Rh2PtCu in R3m / r2SCAN / interband contribution to ε_2 at 3 eV: 13 / interband contribution to ε_2 at 5 eV: 4.5
Heusler YPd2Sb / r2SCAN / plasma frequency ω_p: 3.53 eV / rms Fermi velocity ⟨v_F²⟩^(1/2): 5.70 ×10⁵ m/s / ρλ: 23.7 ×10⁻¹⁶ Ω m²
RbHPO3F in P2_1/c, No. 14 / r2SCAN / occupation n_4p per Rb atom: 6.0 / occupied Rb 4p band center relative to the valence band maximum: -7.82 eV / occupation n_1s per H atom: 0.4 / occupied H 1s band center relative to the valence band maximum: -7.43 eV / occupation n_3p per P atom: 1.1 / occupied P 3p band center relative to the valence band maximum: -4.67 eV
VO(PO4) in C2/m, No. 12 / r2SCAN+rVV10 / ΔE_hull: 23 meV/atom / crystal binding energy relative to isolated atoms: 5.70 eV/atom / crystallographic density D_x: 3.35 g/cc
LaAlTe2 in Pm, No. 6 / r2SCAN+rVV10 / C11: 77.4 GPa / C12: 39.2 GPa / C13: 32.8 GPa / C22: 90.9 GPa / C23: 31.1 GPa / C33: 105 GPa
C13H13CuN3O3 in P2_1, No. 4 / r2SCAN+rVV10 / average Bader volume per N atom: 14.1 Å³ / average Bader volume per H atom: 6.5 Å³ / average Bader volume per Cu atom: 9.3 Å³ / average Bader volume per C atom: 10.4 Å³ / average Bader volume per O atom: 14.5 Å³
BaLaAg2 in Pmn2_1, No. 31 / r2SCAN / real permittivity ε′ at 633 nm: -3.3 / imaginary permittivity ε″ at 633 nm: 10
Sc3RuGa3 in C2/m, No. 12 / r2SCAN / mean Bader charge on scandium atoms: 1.51 e / mean Bader charge on ruthenium atoms: -1.52 e / mean Bader charge on gallium atoms: -1.00 e